DFT results

(10-10) wurtzite SiGe surface [P6_3mc, #186], H-terminated 10.2 Å slab | SCAN | electron affinity χ: 3.56 eV
Sn3PbSe4 [Pm-3m, #221], neutral missing selenium atom (next to 6 Sn), supercell of 32 atoms | DFT-LDA | calculated E_LUMO − E_HOMO: 0.000 eV
TiNbCN [R3m, #160], neutral titanium on the niobium site, supercell of 28 atoms | DFT (PBE) | mean density of states in a window of roughly ±0.4 eV centred on E_F: 0.336 states/eV per atom
CdZn2O3 [P6_3mc, #186], neutral missing oxygen atom (next to 1 Cd and 3 Zn), supercell of 36 atoms | DFT (PBEsol) | average outward displacement of the defect's nearest neighbors: -0.158 Å | max. displacement of host atoms: 0.478 Å
Ga4Se3S, 2D sheet | DFT (PBEsol) (remark: doubtful) | electron affinity χ: 3.90 eV
Sb6Se2Te7 [C2/m, #12] | hybrid DFT (HSE06) | calculated E_g: 0.44 eV
Cd3S2Se [P31m, #157], neutral missing selenium atom, supercell of 36 atoms | PBE0@PBE | calculated width of the largest electronic gap close to E_F: 3.209 eV | calculated E_LUMO − E_HOMO: 3.209 eV
AlInN2 [Pmc2_1, #26] | DFT (PBEsol) | cell volume per atom: 12.8 Å3/atom
NbW2Mo3C6 [P3m1] | PET-MAD-S 1.6 (machine-learned potential) | bulk modulus K: 294 GPa
CoAgCu [P3m1, #156] | PET-OMat-S (machine-learned potential) (remark: not the ground state) | elastic stiffness c44: 36.63 GPa | ν_H: 0.345
TiMoTe4 [P-6m2, #187], antimony atom occupying a tellurium lattice site (next to 3 Mo), 1/16 substitution | rev-vdW-DF2 | energy of substitution: 0.99 eV
(010) Zr2SiGe surface [Pmn2_1, #31], thickness t = 7.0 Å | DFT (r2SCAN) (remark: doubtful) | mean density of states in a window of roughly ±0.2 eV centred on E_F: 0.403 states/eV per atom
Hf2Zr2TiN5 [R3m], Pb substituting for Hf (site 2 of 2), 1 in 8 | DFT (r2SCAN) (remark: doubtful) | cell parameter along the c axis: 39.06 Å
ZnCd3SSeTe2 [Pmm2, #25] | DFT (PBE) | m_e*: 0.06 m_e
(100) copper silver sulfide surface [Cmcm, #63], thickness t = 7.8 Å | SevenNet-0 (machine-learned potential) | surface energy σ: 0.14 J m-2
(001) MnP-type palladium monosilicide surface [Pnma, #62], thickness t = 15.2 Å | DFT (PBE) | mean density of states in a window of roughly ±0.2 eV centred on E_F: 0.371 states/eV per atom